Simulation summary

We ran LDA on Lu_{Sr} in BaSr₂S₃ in Immm (1 out of 10) (remark: doubtful: it includes the strain energy of another functional's geometry) and found that its substitution energy is 0.73 eV.
We ran SCAN+rVV10 on Sb_{Sn} in Y₄CSn₂ in I4/mmm (1 out of 10) (remark: doubtful: it includes the strain energy of another functional's geometry) and found that its substitution energy is -0.40 eV.
We ran r2SCAN on In substituting for Pb (site 1 of 2) in Pb2ZrNbO6 in R3m (1 in 8) and found that its substitution energy is -0.84 eV.
We ran r2SCAN+SOC on Hf_{Nb} (next to 2 C and 4 N) in TiNb₃C₂N₂ in I4/mmm (1 out of 12) (remark: doubtful: it includes the strain energy of another functional's geometry) and found that its substitution energy is -1.43 eV.
We ran r2SCAN on Te_{S} (2-fold site) in PdGeS₂Se in C2/m (1 out of 12) (remark: doubtful: it includes the strain energy of another functional's geometry) and found that its substitution energy is 0.66 eV.
When Al_{In} (site 1 of 2) in YZnIn₆ in P4/mmm (1 out of 24) is calculated with r2SCAN, the substitution energy is 0.37 eV.
When Ca_{Ba} (10-fold site) in Ba₂CdS₃ in Pnma (1 out of 16) is calculated with r2SCAN+D3(BJ), the substitution energy is 0.75 eV.
We ran SevenNet-0 (machine-learned potential) on Zn_{Al} (next to 6 Ni) in Pt₂Ni₂Cu₂Al₉ in P3̄m1 (1 out of 27) and found that its substitution energy is 0.76 eV.
When Bi substituting for Pb in Sr2PbSnO6 in P21/c (1 in 4) is calculated with r2SCAN+SOC, the substitution energy is 0.35 eV.
We ran LDA on Bi_{As} (3-fold site) in Ca₃Cu₂Mn₂As₄ in P3̄m1 (1 out of 12) (remark: doubtful: it includes the strain energy of another functional's geometry) and found that its substitution energy is 1.37 eV.
When Mg_{Sn} in PtCuZn₃Sn₂ in P6₃/mmc (1 out of 12) is calculated with r2SCAN (remark: doubtful), the substitution energy is -0.89 eV.
When Ga_{Mo} in WC-type MoC (1 out of 18) is calculated with HSE06, the substitution energy is 4.56 eV.
When Y_{La} in a sheet of LaFI₂ (1 out of 9) is calculated with optB88-vdW, the substitution energy is 0.49 eV.
When Si substituting for Ga (11-fold site) in Mg7Ga4 in P-6m2 (1 in 12) is calculated with TM (remark: doubtful: it includes the strain energy of another functional's geometry), the substitution energy is 0.11 eV.
When Pb_{Mg} in Mg₂YPd₅ in I4/mmm (1 out of 8) is calculated with HSE06 (remark: doubtful: it includes the strain energy of another functional's geometry), the substitution energy is 0.89 eV.
When Pb_{Sb} (8-fold site) in USb₂ in P4/nmm (1 out of 16) is calculated with PBEsol, the substitution energy is 0.72 eV.
When Cd_{Ga} in UGa₃ in Pm3̄m (1 out of 24) is calculated with rVV10, the substitution energy is 0.78 eV.
When As substituting for Sn in CaYSn2 in P4/mmm (1 in 16) is calculated with PBEsol, the substitution energy is -0.31 eV.
We ran LDA on Se_{As} in Cs₂GeAs₂ in Ibam (1 out of 12) (remark: doubtful: it includes the strain energy of another functional's geometry) and found that its substitution energy is -0.45 eV.
When Nb_{V} in VTe₂H in R3m (1 out of 13) is calculated with HSE06+D3(BJ) (remark: doubtful: it includes the strain energy of another functional's geometry), the substitution energy is -0.81 eV.
We ran PBEsol on Zn substituting for Cd in Sr2CdO3 in Imm2 (1 in 5) and found that its substitution energy is -0.32 eV.
We ran PET-MAD-S 1.6+D3(BJ) (machine-learned potential) on Pt_{Sb} (3-fold site) in Sb₂AsS₂ in C2/m (1 out of 12) and found that its substitution energy is 0.83 eV.
We ran optPBE-vdW on Sn substituting for In (next to 1 In and 3 S) in In3GaSeS3 in Pm (1 in 12) (remark: doubtful: it includes the strain energy of another functional's geometry) and found that its substitution energy is 0.89 eV.
When Mg_{Ga} (next to 4 As) in GaAlAsSb in R3m (1 out of 8) is calculated with r2SCAN+SOC, the substitution energy is -0.23 eV.
We ran PBEsol on Na_{V} (site 2 of 4) in SrV₄O₁₀ in P1̄ (1 out of 8) and found that its substitution energy is 5.49 eV.
We ran r2SCAN+SOC on Bi_{Ge} (9-fold site) in Ca₅Ge₃H in Fmmm (1 out of 12) (remark: doubtful: it includes the strain energy of another functional's geometry) and found that its substitution energy is -0.44 eV.
We ran optPBE-vdW on Pt_{Mn} in namansilite (NaMnSi₂O₆) (1 out of 4) (remark: doubtful: it includes the strain energy of another functional's geometry) and found that its substitution energy is 4.60 eV.
We ran PET-OMat-S (machine-learned potential) on As_{Ge} in V₇Ge in Pm3̄ (1 out of 4) and found that its substitution energy is -0.37 eV.
When Al_{B} in CaNi₄B in P6/mmm (1 out of 6) is calculated with PET-OMAD-S (machine-learned potential), the substitution energy is 1.19 eV.
When Ti_{Mo} in TaVMoRu in P4mm (1 out of 8) is calculated with SOGGA (remark: doubtful: it includes the strain energy of another functional's geometry), the substitution energy is 0.14 eV.
We ran MACE-MPA-0 (machine-learned potential) on Co substituting for Si in hexagonal WSi2 in P6222 (1 in 18) and found that its substitution energy is 0.08 eV.
We ran LDA on Mo_{Zr} in monoclinic ZrO₂ (1 out of 8) (remark: doubtful: it includes the strain energy of another functional's geometry) and found that its substitution energy is 6.50 eV.